Task: estimate the PET-OMat-S (machine-learned potential) result for Al$_{3}$PAs$_{2}$ (Imm2, orthorhombic) (uniaxially strained by -0.5% along [010]).
Answer: volume 22.5 Å^3/atom